Calculations on orthorhombic Si$_2$N$_2$O (110) in Cmc2$_1$ (18.9 Å thin film) with SCAN (remark: doubtful: it includes the strain energy of another functional's geometry) yield a surface energy of 2.02 J/m2. Calculations on rock salt ScS with PBEsol yield a density of states within about 0.2 eV of the Fermi level of 0.504 states/eV per atom and a mean Fermi velocity of 7.551 10⁵ m/s. With PBE, we obtain for trigonal InAlN$_2$ (11$\bar{2}$0) in P3m1 (5.0 Å thin film) a surface energy of 1.46 J/m2. Calculations on the (0001) surface of hcp Co in P63/mmc (4.0 Å film) with PBEsol yield a surface energy of 2.46 J/m2. When Co (β (HCP), P63/mmc) is measured, the mean surface energy is 2.1 J/m². Calculations on a neutral yttrium-on-indium antisite defect (YIn) (site 1 of 2) in rhombohedral YSc$_2$In$_2$N$_5$ in R3m (30-atom host supercell) with HSEsol yield a calculated widest gap near the Fermi level of 2.171 eV and a calculated gap between filled and empty levels of 2.171 eV. Calculations on Bi substituting for Si in Cu2HgSiSe4 in I-4 (1 in 4) with PBEsol+D3(BJ) (remark: doubtful: it includes the strain energy of another functional's geometry) yield a substitution energy of 1.34 eV. Calculations on InSc2N3 in Amm2 with MACE-MPA-0 (machine-learned potential) yield a volume of 13.9 Å³/atom. Calculations on a substitutional nitrogen impurity at the oxygen site (NO) in scheelite HfGeO$_4$ (site fraction 1/16) with PBE (remark: doubtful: it includes the strain energy of another functional's geometry) yield a substitution energy of 4.36 eV.